Computed values

HSEsol predicts that a sheet of GeSb2S4 (remark: doubtful) has an electron affinity χ of 6.0 eV. DFT (PBEsol) gives cubic YScAuGa intermetallic in F-43m a lattice parameter a of 6.914 Å, a ρ of 8.051 g cm⁻³ and an average nearest-neighbor distance of 2.994 Å.